* Ag1 Au1 O4 Y2 in P-6m2, #187: MACE-MPA-0 (machine-learned potential) lowest optical-branch frequency at the BZ center (negative for an imaginary mode) 38.72 cm^-1
* NbWMo2 in Fm-3m: GGA-PBEsol lowest optical-branch frequency at the BZ center (negative for an imaginary mode) 188.3 cm^-1
* As1 C1 Ca1 N1 in R3m, #160: GGA-PBEsol lowest optical-branch frequency at the BZ center (negative for an imaginary mode) 100.0 cm^-1
* ordered InP0.25As0.75 in Pm, #6: GGA-PBEsol lowest optical-branch frequency at the BZ center (negative for an imaginary mode) 40.28 cm^-1
* ordered Si0.5Ge0.5 in P3m1, #156: GGA-PBEsol lowest optical-branch frequency at the BZ center (negative for an imaginary mode) 63.45 cm^-1
* monoclinic indium(II) selenide in C2/m, #12, uniaxial strain ε = +0.75% along [010]: PET-OMAD-S+D3(BJ) (machine-learned potential) lowest optical-branch frequency at the BZ center (negative for an imaginary mode) 42.43 cm^-1
* potassium chloropalladite in P4/mmm, #123, +0.75% isotropic strain within the (001) plane: r²SCAN lowest optical-branch frequency at the BZ center (negative for an imaginary mode) 87.17 cm^-1
* ordered Hg0.5Zn0.5S in P3m1, #156: PBE+D3(BJ) lowest optical-branch frequency at the BZ center (negative for an imaginary mode) 35.10 cm^-1
* yttrium orthotantalate in P-4m2, #115: MACE-MPA-0 (machine-learned potential) lowest optical-branch frequency at the BZ center (negative for an imaginary mode) -146.7 cm^-1
* alpha-V2O5 in Pmmn, at 1 GPa: r2SCAN+D3(BJ)-ATM lowest optical-branch frequency at the BZ center (negative for an imaginary mode) 63.21 cm^-1, one-third of the trace of the high-frequency dielectric tensor 5.277, isotropically averaged refractive index n(λ → ∞) 2.297 [observed: V2O5 (Pmmn) at ambient pressure: electronic permittivity = 4, refractive index = 2.42]
* δ-WN in P-6m2, +3.6% uniaxial strain along [1-100]: r²SCAN lowest optical-branch frequency at the BZ center (negative for an imaginary mode) 430.0 cm^-1
* As1 In3 P1 Sb1 in Cm, #8: PBE+D4 lowest optical-branch frequency at the BZ center (negative for an imaginary mode) 41.41 cm^-1